Calculated properties

* GaB2Al3As6 (P31m): PBE+D3(BJ) (remark: doubtful: it includes the strain energy of another functional's geometry) alloy formation enthalpy from the P3m1 parent compounds GaAlAs2 and BAlAs2 -29.22 meV/atom